Computed values

compound & space group & method & mean intraband plasma frequency [eV] \\
\hline
Pb$_{2}$Pd$_{3}$S$_{2}$ & I2$_{1}$3 & r²SCAN+rVV10, from the Fermi surface & 1.85 \\
BiSb4S8 & F-43m & r²SCAN+rVV10, from the Fermi surface & 1.08 \\